Simulation summary

1. Ti-substituted Pca2₁ Hf₀.₅Zr₀.₅O₂, 12.5% of cation sites, (111)-oriented film at 0% biaxial strain, single Hf₁₄Zr₁₄Ti₄O₆₄ special quasirandom structure: r2SCAN+rVV10 mean Bader charge of Ti 2.36 e, mean Bader charge of Hf 2.73 e, mean Bader charge of Zr 2.69 e, mean Bader charge of O -1.33 e
2. cubic TiC (titanium carbide) (Fm-3m, No. 225): r2SCAN mean Bader charge of Ti 1.76 e, mean Bader charge of C -1.76 e